Computed values

With DFT-r2SCAN, we obtain for Ir₄CaSrGe₄ in No. 65 (+0.5% biaxial strain in the (001) plane) (remark: without LO-TO splitting) a top zone-centre optical mode of 257 1/cm. Calculations on NaH2SI in Pmma with DFT-r2SCAN (remark: without LO-TO splitting) yield a top zone-centre optical mode of 2568 1/cm. With PET-MAD-S 1.6 (machine-learned potential), we obtain for Pb₃Sn₂Si₃ in No. 35 (-1% biaxial strain in the (001) plane) (remark: without LO-TO splitting) a top zone-centre optical mode of 402 1/cm. With rVV10, we obtain for WNbSSe₃ in No. 156 (-1.6% biaxial strain in the (0001) plane) (remark: without LO-TO splitting) a top zone-centre optical mode of 374 1/cm.